First-principles data

two H trapped at one O vacancy in amorphous In–Ga–Zn–O with an In:Ga:Zn cation ratio of 3:1:2
functional: r2SCAN meta-GGA
remark: a learned potential made the glass; not checked against measurements; the RPA puts such levels lower in energy
standard deviation over sites of the transition level (+2/0): 0.19 eV